Calculated properties

* InSe in C2/m: r²SCAN+rVV10 volume 33 A^3/atom